First-principles data

Ru(0001) (clean) vs. a-Ta2O5 (4.7 OH nm⁻²), initial uptake of bis(acetylacetonato)dicarbonylruthenium with no inhibitor, precursor supplied at 10 Pa | transition-state theory on r2SCAN+rVV10 (no better than guessing on published processes) (remark: this method missed its lab check on sticking probabilities; first steps on ideal surfaces, not a film's selectivity; one patch of a glass that a learned potential made; the limits are for a further step that takes 1 s or no time; the slab has a lower form; this approach missed its lab check on selectivity; uptake on Ru(0001) may be too high; uptake on Ta2O5 may be too low) | lower bound on log10 of the ratio of uptake rates, Ru(0001) to Ta2O5, at 150 °C: 0.0 | upper limit of log10 of the uptake rate on Ru(0001) over that on Ta2O5 at 150 °C: 5.0